{"formula": "monoclinic Ag₃HfF₇", "sg": "Cm", "xc": "DFT-PBEsol", "CBM effective mass [m₀]": 0.66}